Simulation summary

Compound & Symmetry & Theory & Bulk modulus [GPa] \\
\hline
AgYTe2 & I-42d & PET-OMat-S (machine-learned potential) & 34 \\
MgInAlTe$_{4}$ & #82 & GGA-PBEsol & 27 \\